RhAl in Pm-3m, Ta migration by the vacancy mechanism, on Rh's site, paired with a vacancy of Rh, rich limits set by the pure elements or spontaneous vacancies, ignoring other compounds by optB86b-vdW on r²SCAN geometries (remark: the same calculation in r2SCAN missed its lab check; an upper bound; diffusion in real samples may be far faster) => activation energy of diffusion with equilibrium vacancies (Rh-rich) 5.00 eV, activation energy of diffusion with equilibrium vacancies (Al-rich) 3.27 eV
TiSi2 in Cmcm, Mn diffusion via vacancies, on Ti's site, paired with a vacancy of Ti, axes a < c < b, rich limits set by the pure elements or spontaneous vacancies, ignoring other compounds by PBEsol on r²SCAN geometries (remark: the same calculation in r2SCAN missed its lab check; an upper bound; diffusion in real samples may be far faster) => activation energy of diffusion with equilibrium vacancies (Ti-rich) 7.46 eV, activation energy of diffusion with equilibrium vacancies (Si-rich) 5.44 eV
AlSc in Pm-3m, Ir diffusion via vacancies, on Al's site, paired with a vacancy of Al, rich limits set by the pure elements or spontaneous vacancies, ignoring other compounds by r²SCAN (remark: this method missed its lab check; the whole cell distorts, so it may depend on the cell's size; an upper bound; diffusion in real samples may be far faster) => activation energy of diffusion with equilibrium vacancies (Sc-rich) 3.03 eV, activation energy of diffusion with equilibrium vacancies (Al-rich) 4.01 eV
Ni3Si in Pm-3m, Na diffusion via vacancies, on Ni's site, paired with a vacancy of Ni, rich limits set by the pure elements or spontaneous vacancies, ignoring other compounds by PBEsol on r²SCAN geometries (remark: the same calculation in r2SCAN missed its lab check; an upper bound; diffusion in real samples may be far faster) => activation energy of diffusion with equilibrium vacancies (Ni-rich) 2.52 eV, activation energy of diffusion with equilibrium vacancies (Si-rich) 1.82 eV
MoP in P-6m2, Os migration by the vacancy mechanism, on Mo's site, paired with a vacancy of Mo, rich limits set by the pure elements or spontaneous vacancies, ignoring other compounds by r²SCAN (remark: this method missed its lab check; a structure wasn't relaxed in its final electronic state; diffusion in real samples may be far faster) => activation energy of diffusion with equilibrium vacancies (Mo-rich) 6.03 eV, activation energy of diffusion with equilibrium vacancies (P-rich) 4.62 eV
Zr in P6_3/mmc, Au diffusion via vacancies, on Zr's site, paired with a vacancy of Zr by RPBE on r²SCAN geometries (remark: the same calculation in r2SCAN missed its lab check on differences between solutes) => activation energy of diffusion with equilibrium vacancies 2.70 eV, activation energy of diffusion at a fixed vacancy concentration 0.65 eV
ZrC in Fm-3m, Co diffusion via vacancies, on Zr's site, paired with a vacancy of Zr, rich limits set by the pure elements or spontaneous vacancies, ignoring other compounds by RPBE on r²SCAN geometries (remark: the same calculation in r2SCAN missed its lab check; a lower path may be missing; diffusion in real samples may be far faster) => activation energy of diffusion with equilibrium vacancies (Zr-rich) 8.35 eV, activation energy of diffusion with equilibrium vacancies (C-rich) 7.48 eV
Al3Ru2 in I4/mmm, Rh diffusion via vacancies, on Ru's site, paired with a vacancy of Ru, rich limits set by the pure elements or spontaneous vacancies, ignoring other compounds by RPBE on r²SCAN geometries (remark: the same calculation in r2SCAN missed its lab check; an upper bound; diffusion in real samples may be far faster) => activation energy of diffusion with equilibrium vacancies (Ru-rich) 5.25 eV, activation energy of diffusion with equilibrium vacancies (Al-rich) 3.57 eV